First-principles data

Task: estimate the r2SCAN result for the Ta-Pt-Cu compound TaPtCu [P6̄m2, no. 187].
Answer: L* value 77, a* -2, CIELAB b* -4 and C* 5